Simulation summary

* bare Mo(110) versus amorphous Si<sub>3</sub>N<sub>4</sub> with 4.3 NH<sub>2</sub> and 4.3 NH per nm², initial uptake of MoCl5 after the inhibitor ethanol (100 Pa; a layer with a one-molecule gap in each cell wherever it stays), partial pressure of the precursor: 10 Pa: transition-state theory on r²SCAN+rVV10 (no better than guessing on published processes) (remark: this method missed its lab check on sticking probabilities; first steps on ideal surfaces, not a film's selectivity; one patch of a glass that a learned potential made; the slab has a lower form; this approach missed its lab check on selectivity; uptake on Mo(110) is rough; uptake on Si3N4 is rough) log10 of the uptake rate ratio of Mo(110) to Si<sub>3</sub>N<sub>4</sub> at 250 °C 0.0, log10 of the uptake rate ratio of Mo(110) to Si<sub>3</sub>N<sub>4</sub> at 400 °C 0.1, log10 of the uptake rate ratio of Mo(110) to Si<sub>3</sub>N<sub>4</sub> at 550 °C 0.5